Calculated properties

Formula	Functional	Remark	Energy of the configuration with broken surface bonds relative to the lowest-energy intact one [eV]
2-atom Nb cluster on α-cristobalite SiO₂(101) with 4.9 F per 100 Å²	r²SCAN+rVV10	this method missed its lab check; reactions weren't searched for, so a lower one may exist	-1.02
Ti_2 supported on CH₃-passivated Si(111), every top-layer Si atom capped by a single CH₃	r²SCAN+rVV10	this method missed its lab check; reactions weren't searched for, so a lower one may exist	-2.30
a 2-atom Pt cluster on θ-TaN(0001), with a full layer of NH in the places of the next N	GGA-PBEsol	an idealized termination; the same calculation in r2SCAN+rVV10 missed its lab check; reactions weren't searched for, so a lower one may exist	-1.50
titanium cluster containing 3 atoms, supported on platinum(111)	r²SCAN+rVV10	this method missed its lab check; reactions weren't searched for, so a lower one may exist	-2.62